At the r2SCAN+rVV10 level, an isolated Co adatom on strained Cu(111) (in-plane εxx = εyy = −3%) shows a dTS(ad–Cu), shortest, lowest-barrier hop of 2.34 Å, a hTS of the easiest hop (zero at the clean surface's outermost atom) of 1.85 Å, a Bader charge in the transition state (TS) of the easiest hop of 0.25 e and a Hirshfeld spin moment (absolute value) of the diffusing adatom at the top of the lowest hopping barrier of 2.11 μ_B.
At the ωB97M-V//r2SCAN+rVV10 level, aniline adsorbed on α-cristobalite SiO2(101) with 4.9 Cl per nm² (coverage 0.61 per nm², intact) (remark: not checked against measurements) shows an adsorption energy, negative when adsorption is favourable of -0.47 eV.
According to rev-vdW-DF2, WO(C2H5)F3* → WOF3* + C2H5* on W(110) (remark: this method missed its lab check) has an activation energy (Ea) relative to the adsorbed reactant state of 0.63 eV.
At the optB88-vdW//rev-vdW-DF2 level, the reaction MoO2(acac)2(g) + 6 SiH4(g) → Mo(s) + 2 CH2CCHCCH(g) + 6 SiO(g) + 15 H2(g) (acac: acetylacetonate) (remark: this method missed its lab check, putting depositions too far uphill) shows a reaction energy (electronic) of 16.20 eV, a Gibbs free energy of reaction at 200 °C and 1 bar partial pressure of each gas of 4.18 eV, a Gibbs free energy of reaction at 300 °C and 1 bar partial pressure of each gas of 2.00 eV and a Gibbs free energy of reaction at 400 °C and 1 bar partial pressure of each gas of -0.20 eV.